Simulation summary

With r²SCAN on HSE06 geometries, we obtain for a manganese-for-gallium substitution complexed with a lithium interstitial defect (Mn_Ga–Liᵢ) in GaN (charge +1, spin 2, about C1 symmetry, nucleus: Ga with 4 N at 1.89 to 2.01 Å and 1 Li at 2.33 Å, 3.4 Å from the atom with the most spin) (remark: the isotropic part lacks core polarization; in a test radical the isotropic part was over 25% off the all-electron value) an A_iso(⁶⁹Ga) of 22.0 MHz and a dipolar hyperfine coupling T(⁶⁹Ga) (A∥ = A_iso + 2T) of 1.06 MHz. Calculations on a tungsten-for-gallium substitution (WGa) in monoclinic Ga₂O₃ (charge 0, spin 3/2, on the Ga site with 6 O at a mean 2.00 Å, about Cs symmetry, nucleus: Ga with 6 O at 1.93 to 2.09 Å, 3.13 Å from the atom with the most spin, mean of 2 alike) with PBEsol on HSE06 geometries (remark: the isotropic part lacks core polarization) yield an A_iso(⁶⁹Ga) of 106 MHz and a dipolar hyperfine coupling T(⁶⁹Ga) (A∥ = A_iso + 2T) of 0.81 MHz. With r²SCAN on HSE06 geometries, we obtain for a titanium interstitial defect (Tiᵢ) in GaAs (charge +1, spin 3/2, about Td symmetry, nucleus: Ga with 4 As at 2.45 to 2.46 Å, 4.71 Å from the atom with the most spin, mean of 12 alike) (remark: the isotropic part lacks core polarization; in a test radical the isotropic part was over 25% off the all-electron value) an A_iso(⁶⁹Ga) of 10.4 MHz and a dipolar hyperfine coupling T(⁶⁹Ga) (A∥ = A_iso + 2T) of 0.30 MHz. With PBEsol on HSE06 geometries, we obtain for an oxygen-for-phosphorus substitution complexed with a hydrogen interstitial defect (O_P–Hᵢ) in GaP (charge +1, spin 1/2, about Cs symmetry, nucleus: Ga with 4 P at 2.36 Å, 3.74 Å from the atom with the most spin) (remark: this charge is never the stable one; the isotropic part lacks core polarization) an A_iso(⁶⁹Ga) of 75.0 MHz and a dipolar hyperfine coupling T(⁶⁹Ga) (A∥ = A_iso + 2T) of 4.52 MHz.